Calculated properties

With GGA-PBEsol, we obtain for the (0001) facet of trigonal InNa3Cl6 (film thickness 6.2 Å) an E_vac − E_VBM of 6.86 eV.
With PET-OMat-S (machine-learned potential), we obtain for the (10-11) surface of Ir [R-3m] (11.7 Å film) a γ_surf of 2.30 J m⁻².
Calculations on the (100) facet of CrB-type YGe (film thickness 8.5 Å) with PBEsol+D3(BJ) yield a work function of 3.81 eV.
With MACE-MPA-0 (machine-learned potential), we obtain for the (100) facet of CdPb4Te5 [C2/m] (film thickness 3.9 Å) a γ_surf of 0.24 J m⁻².
With HSE, we obtain for the (010) facet of Cd3Mg2S2Se3 [Cm] (film thickness 8.4 Å) an electron affinity (EA) of 3.67 eV.
Calculations on the (001) facet of AgNO3 [P2_12_12] (film thickness 5.1 Å) with HSE yield an electron affinity (EA) of 3.56 eV.
With SOGGA, we obtain for MnUBa2O6 [Fm-3m] a ΔE_f of -2.81 eV atom⁻¹.
With GGA-PBEsol, we obtain for Ni on the Pd site in In4PdSr [P2_1/m] (on 1 of 4 sublattice sites) a near-Fermi-level density of states (DOS, window half-width ≈ 0.4 eV) of 0.394 states/eV per atom.
With GGA-PBEsol, we obtain for Sc4Pd2Ag [R-3m] a ΔE_f of -0.54 eV atom⁻¹.
With r2SCAN+D3(BJ), we obtain for the (100) facet of Na2FrAsS4 [I-42m] (film thickness 14.4 Å) an E_vac − E_VBM of 5.79 eV.
Calculations on Cr2Ga2Se3S3 [Cm] with GGA-PBEsol yield a largest single-site spin moment (m_max) of 2.756 μB.
With WC, we obtain for the (110) surface of Y4AlSe2 [Cmcm] (7.6 Å film) a work function of 3.24 eV.
With vdW-DF, we obtain for a neutral In vacancy (site 3 of 5) in GaIn5P4Sb2 [P3m1] (36-atom supercell, referenced to the pure elements) (remark: doubtful: it includes the strain energy of another functional's geometry) a formation enthalpy of -0.17 eV.
With r²SCAN, we obtain for In on the Ge site (site 2 of 8) in Ni5Co3Ge8 [Pm] (on 1 of 16 sublattice sites) an a-axis length of 7.982 Å, a b-axis lattice constant of 3.372 Å, a lattice parameter c of 7.964 Å, an average distance from the dopant site to its 8 nearest neighbors of 2.657 Å and an atomic volume change ΔΩ/Ω_0 of 1.612 %.
Calculations on Zn on the Pt site in PtRh7 [Fm-3m] (on 1 of 4 sublattice sites) with SevenNet-l3i5 (machine-learned potential) yield a substitution energy of -0.57 eV.
Calculations on a neutral Ti vacancy (site 2 of 4) in AlCuTi2 [P3m1] (32-atom supercell, referenced to the pure elements) with HSE (remark: doubtful: it includes the strain energy of another functional's geometry) yield a formation enthalpy of 1.76 eV.